Computed values

derived from AMSET without the carriers' screening of phonons (r²SCAN's bands fitted to HSE06's, with spin-orbit coupling), and from the phonons' Boltzmann equation (r²SCAN) run on orthorhombic MgB4 (Pnma, #62) finished: maximum n-type thermoelectric figure of merit at 600 K (κ_L scaled from 300 K) = 0.22